O adsorbed on monolayer Pd on Au(111) after exposure to 300 L of O₂ at 600 K | kinetic Monte Carlo on PET-MAD (a learned potential) | oxygen coverage 0.66 ML
oxygen on Zr(0001), after 3 L of O2 at 600 K | kinetic Monte Carlo on PET-MAD (a learned potential) | oxygen coverage 0.55 ML
oxygen on a monolayer of Rh on Ir(111), after 30 L of O2 at 400 K | kinetic Monte Carlo on PET-MAD (a learned potential) | oxygen coverage 0.73 ML
oxygen on the (110) face of tungsten after a 3-langmuir dose of O₂ at 350 K | kinetic Monte Carlo on PET-MAD (a learned potential) | oxygen coverage 0.55 ML
oxygen on the (0001) face of ruthenium after a 7-langmuir dose of O₂ at 400 K | kinetic Monte Carlo on r2SCAN (our DFT code, runs: 128) | oxygen coverage 0.18 ML
oxygen on Rh(111), after 30 L of O2 at 300 K | kinetic Monte Carlo on r2SCAN (VASP) | oxygen coverage 0.33 ML
O adsorbed on monolayer Pt on Ru(0001) after exposure to 100 L of O₂ at 300 K | kinetic Monte Carlo on PET-MAD (a learned potential) | oxygen coverage 0.48 ML
oxygen on Pt(111) at +2% strain, after 1000 L of O2 at 250 K | kinetic Monte Carlo on r2SCAN (our DFT code) | oxygen coverage 0.25 ML